Computed values

Compound  Space group  Case  Functional  Remark  Result
Al1 Fe6 Si5(001)  Immm  t_film = 5.8 Å  DFT (r2SCAN)  -  density of states N(E) averaged over approximately E_F ± 0.2 eV 0.722 states/eV per atom; spin polarisation near the Fermi level -62.74 %; largest atomic spin magnetic moment 2.125 Bohr magnetons
Au1 Cu2 Ni1 Sn2(100)  C2/m  t_film = 13.0 Å  HSE03  -  density of states N(E) averaged over approximately E_F ± 0.2 eV 0.351 states/eV per atom
Ni5Al  P-62m  (10-10) surface, 3.7 Å film  DFT (r2SCAN)  -  density of states N(E) averaged over approximately E_F ± 0.2 eV 0.888 states/eV per atom; spin polarisation near the Fermi level -57.33 %; largest atomic spin magnetic moment 0.699 Bohr magnetons
Ba1 Ir1 O6 Pd1(11-20)  P312  t_film = 5.2 Å  DFT (PBEsol)  -  density of states N(E) averaged over approximately E_F ± 0.2 eV 0.578 states/eV per atom; spin polarisation near the Fermi level -18.82 %
Mo3 Nb2 Ti1(010)  Amm2  t_film = 4.6 Å  AM05  -  density of states N(E) averaged over approximately E_F ± 0.2 eV 1.333 states/eV per atom
Mg1 Sb1 Zr1(001)  I4/mmm  t_film = 14.7 Å  hybrid DFT (HSE06)  -  density of states N(E) averaged over approximately E_F ± 0.2 eV 0.461 states/eV per atom
Mn3Fe3Ni4  P4/mmm  -  HISS  -  density of states N(E) averaged over approximately E_F ± 0.2 eV 0.313 states/eV per atom; spin polarisation near the Fermi level -37.38 %; largest atomic spin magnetic moment 3.922 Bohr magnetons
In5 Sn1(10-10)  R32  t_film = 9.9 Å  HSEsol  doubtful  density of states N(E) averaged over approximately E_F ± 0.2 eV 0.337 states/eV per atom
PtNi2CuAl2  P4mm  (110) surface, 4.1 Å film  WC  -  density of states N(E) averaged over approximately E_F ± 0.2 eV 0.718 states/eV per atom
Ba2AgSi  -  (11-20) film, about 9 Å thick (on the ordered crystal's own axes)  DFT (PBEsol)  -  density of states N(E) averaged over approximately E_F ± 0.2 eV 0.783 states/eV per atom
Al1 Cu2 Y3(110)  P4/mmm  t_film = 7.3 Å  r²SCAN+D3(BJ)-ATM  -  density of states N(E) averaged over approximately E_F ± 0.2 eV 0.880 states/eV per atom
Ga1 Ni2 Y2(100)  Immm  t_film = 6.2 Å  vdW-DF-cx  -  density of states N(E) averaged over approximately E_F ± 0.2 eV 0.817 states/eV per atom
Ge1 Mn1 Se4  P2/m  2D sheet, thickness of 2 layers  DFT (r2SCAN)  -  density of states N(E) averaged over approximately E_F ± 0.2 eV 0.190 states/eV per atom; spin polarisation near the Fermi level 6.34 %; largest atomic spin magnetic moment 3.207 Bohr magnetons
C1 Hf1 N4 Zr4  Imm2  -  DFT (r2SCAN)  -  density of states N(E) averaged over approximately E_F ± 0.2 eV 0.308 states/eV per atom
Al6 Cu3 Rh1(11-20)  P3m1  t_film = 6.2 Å  DFT (r2SCAN)  doubtful  density of states N(E) averaged over approximately E_F ± 0.2 eV 0.305 states/eV per atom
WMo2O6  P42/mnm  (001) surface, 4.0 Å film  DFT (PBEsol)  -  density of states N(E) averaged over approximately E_F ± 0.2 eV 0.221 states/eV per atom